Computed values

Al₈SbAs₇ (space group F4̄3m), Ru in an interstitial position (Ruᵢ), chemically ordered alloy
functional: DD-RSH-CAM
Ru–Al nearest-neighbour bond length for charge +2: 2.60 Å
Ru–Al nearest-neighbour bond length for charge +1: 2.57 Å
Ru–Al nearest-neighbour bond length for charge 0: 2.53 Å